First-principles data

crystal	space group	system	method	remark	result
Ga$_3$AsSb$_2$	I$\bar{4}$m2, #119	at the lattice parameters of In$_3$AsSb$_2$	GGA-PBEsol	-	mean distance to the nearest neighbour 2.745 Å; mean distance from the Ga site to its 4 nearest neighbours 2.763 Å
Mn-Fe-Pt-Pd compound MnFe$_4$Pt$_2$Pd$_3$	Pm, #6	at the lattice parameters of MnFe$_4$Pt$_2$Ni$_3$	GGA-PBE	-	mean distance to the nearest neighbour 2.576 Å; mean distance from the Pd site to its 12 nearest neighbours 2.614 Å
WMoSeSTe2	P3m1	+4.5% biaxial strain in the (0001) plane, other dimensions held	rev-vdW-DF2	-	mean distance to the nearest neighbour 2.608 Å; shortest distance from Mo to its first shell of neighbours 2.486 Å; longest distance from Mo to its first shell of neighbours 2.753 Å
Sc4AlN5	R-3m	+2.4% shear strain between [11-20] and [1-100]	GGA-PBE	-	mean distance to the nearest neighbour 2.191 Å; shortest distance from N to its first shell of neighbours 2.104 Å; longest distance from N to its first shell of neighbours 2.253 Å
rock salt AgCl	-	strained +3% in shear between [001] and [110]	GGA-PBEsol	-	mean distance to the nearest neighbour 2.723 Å; shortest distance from Ag to its first shell of neighbours 2.723 Å; longest distance from Ag to its first shell of neighbours 2.723 Å
Hf-Ti-W-Mo compound HfTiW$_2$Mo$_2$	Imm2, #44	+2% (001) biaxial strain, out-of-plane dimension fixed	GGA-PBEsol	-	mean distance to the nearest neighbour 2.801 Å; shortest distance from W to its first shell of neighbours 2.655 Å; longest distance from W to its first shell of neighbours 2.702 Å
cubic Ag$_2$O	-	uniaxial [110] strain of +1.6%, laterally clamped	GGA-PBE	-	mean distance to the nearest neighbour 2.094 Å; shortest distance from O to its first shell of neighbours 2.093 Å; longest distance from O to its first shell of neighbours 2.095 Å
Sn$_2$GeSi$_3$N$_8$	Pm, #6	-3% (010) biaxial strain, out-of-plane dimension fixed	GGA-PBE	-	mean distance to the nearest neighbour 1.780 Å; shortest distance from N to its first shell of neighbours 1.700 Å; longest distance from N to its first shell of neighbours 2.067 Å
WReO6	P4/mmm	-	DFT-LDA	doubtful	mean distance to the nearest neighbour 1.876 Å; lattice constant a 5.332 Å; lattice constant c 3.769 Å; mean distance from the Re site to its 5 nearest neighbours 1.873 Å
Ta₂ScLaO₈	Cm	[100] axis strained by +2%, remaining dimensions unchanged	GGA-PBEsol	-	mean distance to the nearest neighbour 1.986 Å; shortest distance from Ta to its first shell of neighbours 1.837 Å; longest distance from Ta to its first shell of neighbours 2.168 Å
BaSrCaMgGe$_2$O$_8$	P3m1, #156	at the lattice parameters of BaSrCaMgSi$_2$O$_8$	GGA-PBE	-	mean distance to the nearest neighbour 1.915 Å; mean distance from the Ge site to its 4 nearest neighbours 1.756 Å
Sn$_2$GeTe$_3$	P$\bar{3}$m1, #164	+1.6% (10$\bar{1}$0) biaxial strain, out-of-plane dimension fixed	GGA-PBEsol	-	mean distance to the nearest neighbour 3.066 Å; shortest distance from Te to its first shell of neighbours 2.993 Å; longest distance from Te to its first shell of neighbours 3.167 Å
GeIn$_2$STe$_3$	-	sheet	DFT-LDA	-	mean distance to the nearest neighbour 2.761 Å; height between the outermost atoms 9.960 Å; lattice constant a 4.019 Å; mean distance from the In site to its 6 nearest neighbours 2.870 Å
iron fluoride FeF$_2$	P4$_2$/mnm, #136	uniaxial [110] strain of +2%, laterally clamped	GGA-PBEsol	not the ground state	mean distance to the nearest neighbour 2.037 Å; shortest distance from Fe to its first shell of neighbours 2.018 Å; longest distance from Fe to its first shell of neighbours 2.093 Å
ordered Ge$_{0.625}$Sn$_{0.375}$	P3m1, #156	uniaxial [0001] strain of -3.6%, laterally clamped	GGA-PBE	-	mean distance to the nearest neighbour 2.543 Å; shortest distance from Sn to its first shell of neighbours 2.615 Å; longest distance from Sn to its first shell of neighbours 2.809 Å
ReMo₃S₄Se₄	P3m1	-2.25% biaxial (0001) strain at constant perpendicular cell length	PBE+D3(BJ)	-	mean distance to the nearest neighbour 2.440 Å; shortest distance from Se to its first shell of neighbours 2.504 Å; longest distance from Se to its first shell of neighbours 2.512 Å
NbWS4	-	sheet, +2% uniaxial strain in its plane, at right angles to a shortest lattice vector, other dimensions held	GGA-PBEsol	-	mean distance to the nearest neighbour 2.418 Å; height between the outermost atoms 3.106 Å; shortest distance from Nb to its first shell of neighbours 2.441 Å; longest distance from Nb to its first shell of neighbours 2.480 Å
Ba2ZrTiO6	P4mm	+2% biaxial strain in the (001) plane, other dimensions held	GGA-PBE	-	mean distance to the nearest neighbour 2.180 Å; shortest distance from O to its first shell of neighbours 1.793 Å; longest distance from O to its first shell of neighbours 2.157 Å
calcite (CaCO$_3$)	-	strained +0.75% in shear between [1$\bar{1}$00] and [0001]	r²SCAN	-	mean distance to the nearest neighbour 1.505 Å; shortest distance from O to its first shell of neighbours 1.291 Å; longest distance from O to its first shell of neighbours 1.291 Å
Pt2GeSi	Pmn21	+1% biaxial strain in the (010) plane, other dimensions held	GGA-PBE	-	mean distance to the nearest neighbour 2.486 Å; shortest distance from Ge to its first shell of neighbours 2.526 Å; longest distance from Ge to its first shell of neighbours 3.021 Å
Hg$_3$ZnSe$_2$TeS	Pm, #6	+2% (001) biaxial strain, out-of-plane dimension fixed	GGA-PBEsol	-	mean distance to the nearest neighbour 2.582 Å; shortest distance from Te to its first shell of neighbours 2.765 Å; longest distance from Te to its first shell of neighbours 2.779 Å
Sb$_2$STe$_2$	-	sheet, ε$_{biax}$ = +1.2% in plane	r²SCAN	-	mean distance to the nearest neighbour 2.687 Å; height between the outermost atoms 7.161 Å; shortest distance from S to its first shell of neighbours 2.450 Å; longest distance from S to its first shell of neighbours 2.450 Å
Al₂GaO₆Y	Pm	same cell size and shape as InGaAl₂O₆	GGA-PBEsol	-	mean distance to the nearest neighbour 1.866 Å; mean distance from the Y site to its first shell of neighbours 2.130 Å
hafnium zirconium titanium oxide HfZrTi$_2$O$_8$	I$\bar{4}$, #82	at the lattice parameters of HfZrGe$_2$O$_8$	GGA-PBE	-	mean distance to the nearest neighbour 1.891 Å; mean distance from the Ti site to its 4 nearest neighbours 1.846 Å
cesium copper titanium selenide Cs$_2$Cu$_2$TiSe$_4$	P4$_2$/mcm, #132	-3% (001) biaxial strain, out-of-plane dimension fixed	GGA-PBEsol	-	mean distance to the nearest neighbour 2.652 Å; shortest distance from Cs to its first shell of neighbours 3.544 Å; longest distance from Cs to its first shell of neighbours 4.092 Å
BiSbSeTe$_2$	-	sheet, ε$_{biax}$ = +1% in plane	GGA-PBEsol	-	mean distance to the nearest neighbour 2.971 Å; height between the outermost atoms 7.221 Å; shortest distance from Te to its first shell of neighbours 2.988 Å; longest distance from Te to its first shell of neighbours 3.226 Å
SnCd$_3$Se$_2$Te$_2$	C2/m, #12	at the lattice parameters of SnGe$_3$Se$_2$Te$_2$	r²SCAN	-	mean distance to the nearest neighbour 2.881 Å; mean distance from the Cd site to its 6 nearest neighbours 2.946 Å
InGaAs2	P3m1	+1.5% biaxial strain in the (11-20) plane, other dimensions held	GGA-PBEsol	-	mean distance to the nearest neighbour 2.535 Å; shortest distance from In to its first shell of neighbours 2.607 Å; longest distance from In to its first shell of neighbours 2.669 Å
Pd2Pt2GeSi	P-6m2	on the lattice of Pd2Ni2GeSi	GGA-PBEsol	-	mean distance to the nearest neighbour 2.450 Å; mean distance from the Pt site to its 14 nearest neighbours 2.702 Å
PdPtGeSi	Pm, #6	at the lattice parameters of PdNiGeSi	GGA-PBEsol	-	mean distance to the nearest neighbour 2.407 Å; mean distance from the Pt site to its 10 nearest neighbours 2.610 Å
barium strontium tungsten oxide Ba$_2$SrWO$_6$	R$\bar{3}$, #148	uniaxial [0001] strain of +1%, laterally clamped	r²SCAN	-	mean distance to the nearest neighbour 2.143 Å; shortest distance from Ba to its first shell of neighbours 2.706 Å; longest distance from Ba to its first shell of neighbours 3.140 Å
SiO$_2$	Cc, #9	uniaxial [100] strain of -4.5%, laterally clamped	GGA-PBEsol	-	mean distance to the nearest neighbour 1.616 Å; shortest distance from Si to its first shell of neighbours 1.613 Å; longest distance from Si to its first shell of neighbours 1.625 Å